Ni2Al3 [P-3m1], C at a vacancy of Ni near Ni on Al's site, substituting one 2d Al atom; DFT (PBEsol) (remark: not checked against measurements); formation energy relative to that of off-center C on Al's site, at the 2d Al site -0.18 eV